Simulation summary

Q: What does MACE-MPA-0 (machine-learned potential) give for a neutral Mg vacancy in MgIn2GeO6 (R3) (40-atom cell, from the pure elements)?
A: The E_f is 6.97 eV.

Q: What does r2SCAN+D3(BJ) give for the neutral point defect Hf_i in HfS6TaZr (P312, trigonal) (27-atom cell, from the pure elements)?
A: The E_f is -2.12 eV.

Q: What does PET-OMat-S (machine-learned potential) give for the neutral point defect V_S (6-fold site) in Ca6HfS8 (Fm-3m, cubic) (30-atom cell, from the pure elements)?
A: The E_f is 4.70 eV.

Task: estimate the r2SCAN meta-GGA result for a neutral Bi-on-Mn antisite in MnBiS2Cl (Pnma) (40-atom cell, from the pure elements) (remark: not the ground state).
Answer: E_f 2.92 eV

Q: What does DFT (PBEsol) give for the neutral point defect V_Mg in InMgPt2 (I4/mmm, tetragonal) (32-atom cell, from the pure elements) (remark: doubtful)?
A: The E_f is 1.89 eV.

Task: estimate the PET-OMat-S (machine-learned potential) result for the neutral point defect V_Ti (13-fold site) in PdSb2Ti6 (P31m, trigonal) (27-atom cell, from the pure elements).
Answer: E_f 1.93 eV

Task: estimate the DFT (PBEsol) result for the neutral point defect P_S (site 1 of 2) in La6P2S3Si (C2/m, monoclinic) (36-atom cell, from the pure elements) (remark: doubtful: it relaxed to a cell whose proportions differ from the given one's by over 8%).
Answer: E_f 1.43 eV

Task: estimate the r2SCAN+SOC result for the neutral point defect V_Cu in AgAl4Cu2 (R-3m, rhombohedral) (28-atom cell, from the pure elements).
Answer: E_f 0.87 eV

Q: What does r2SCAN meta-GGA give for the neutral point defect V_Fe (site 2 of 2) in CoFe2Pt (I-4m2, tetragonal) (36-atom cell, from the pure elements)?
A: The E_f is 1.33 eV.

Q: What does r2SCAN meta-GGA give for a neutral Ca vacancy in CaCO3 (P-1) (30-atom cell, from the pure elements)?
A: The E_f is 10.49 eV.

Q: What does r2SCAN+rVV10 give for the neutral point defect V_Fe (next to 4 Fe, 6 Ni and 2 Pt) in Fe6Ni5Pt (Cmmm, orthorhombic) (36-atom cell, from the pure elements) (remark: doubtful: it includes the strain energy of another functional's geometry)?
A: The E_f is 1.95 eV.

Task: estimate the HSE06 hybrid DFT result for the neutral point defect V_Ca in Ca2Rh3Zn (R-3m, rhombohedral) (24-atom cell, from the pure elements) (remark: doubtful: it includes the strain energy of another functional's geometry).
Answer: E_f 2.65 eV

Q: What does r2SCAN+rVV10 give for the neutral point defect Cu_Co in Co3Cu3S8 (R-3m, rhombohedral) (28-atom cell, from the pure elements)?
A: The E_f is 1.63 eV.

Q: What does vdW-DF-cx give for the neutral point defect Vac_V in GeO8SrV2 (P-3, trigonal) (36-atom cell, from the pure elements) (remark: doubtful: it includes the strain energy of another functional's geometry)?
A: The E_f is 11.53 eV.

Q: What does MACE-MPA-0+D3(BJ) (machine-learned potential) give for the neutral point defect V_Mg (6-fold site) in Al3GaMg2O8 (R3m, rhombohedral) (56-atom cell, from the pure elements)?
A: The E_f is 8.19 eV.

Q: What does r2SCAN+D3(BJ)-ATM give for the neutral point defect V_Cu (site 1 of 2) in Al3Cu4Zn (Pmma, orthorhombic) (32-atom cell, from the pure elements)?
A: The E_f is 0.58 eV.